Computed values

monoclinic ordered Sn₀.₂₅Ge₀.₇₅C [Pm, #6]
functional: rev-vdW-DF2
remark: doubtful: it includes the strain energy of another functional's geometry
excess enthalpy over a mechanical mixture of R3̄m GeC and R3̄m SnC: 50.75 meV/atom